Calculated properties

Compound  Theory  min. optical phonon freq. at Γ (imag. as negative) [cm⁻¹]
fluorite-type Al₂Au  EAM (force field)  166.5